First-principles data

Task: estimate the r2SCAN+rVV10 result for Fr3InAs2 (Ibam).
Answer: mean Bader charge (Fr) 0.68 e, mean Bader charge (In) 0.63 e and mean Bader charge (As) -1.33 e

Task: estimate the r²SCAN result for Ta2V4Ga3N3 (C2/c).
Answer: mean Bader charge (Ta) 1.44 e, mean Bader charge (V) 1.16 e, mean Bader charge (Ga) -0.71 e and mean Bader charge (N) -1.79 e

Task: estimate the r²SCAN result for CsBe2(BO3)F2 (R32).
Answer: mean Bader charge (Cs) 0.93 e, mean Bader charge (Be) 1.77 e, mean Bader charge (B) 2.42 e, mean Bader charge (O) -1.69 e and mean Bader charge (F) -0.91 e

Q: What does r²SCAN give for TaNiP (P21/m)?
A: The mean Bader charge (Ta) is 1.32 e, the mean Bader charge (Ni) is -0.11 e and the mean Bader charge (P) is -1.21 e.

Q: What does r²SCAN give for Hf4CNS2 (P-3m1)?
A: The mean Bader charge (Hf) is 1.80 e, the mean Bader charge (C) is -2.28 e, the mean Bader charge (N) is -2.03 e and the mean Bader charge (S) is -1.45 e.

Q: What does r²SCAN give for YIr2Sn2 (P4/nmm)?
A: The mean Bader charge (Y) is 1.84 e, the mean Bader charge (Ir) is -1.42 e and the mean Bader charge (Sn) is 0.50 e.

Q: What does r2SCAN+U give for Ti3O5(SO3) (P1)?
A: The mean Bader charge (Ti) is 2.37 e, the mean Bader charge (S) is 2.63 e and the mean Bader charge (O) is -1.22 e.

Q: What does r²SCAN give for KBaAu2H6 (C2/c)?
A: The mean Bader charge (K) is 0.80 e, the mean Bader charge (Ba) is 1.44 e, the mean Bader charge (Au) is -0.40 e and the mean Bader charge (H) is -0.24 e.

Task: estimate the r²SCAN result for La2Ge5 (Cmmm).
Answer: mean Bader charge (La) 1.46 e and mean Bader charge (Ge) -0.58 e

Task: estimate the r²SCAN result for Gd4B3C4 (P2/m).
Answer: mean Bader charge (Gd) 1.73 e, mean Bader charge (B) 0.79 e and mean Bader charge (C) -2.32 e

Task: estimate the r²SCAN result for MnRh2Ir (P4/mmm).
Answer: mean Bader charge (Mn) 0.96 e, mean Bader charge (Rh) -0.22 e and mean Bader charge (Ir) -0.53 e

Q: What does r²SCAN give for CaPt2O6 (P-31m)?
A: The mean Bader charge (Ca) is 1.67 e, the mean Bader charge (Pt) is 1.83 e and the mean Bader charge (O) is -0.89 e.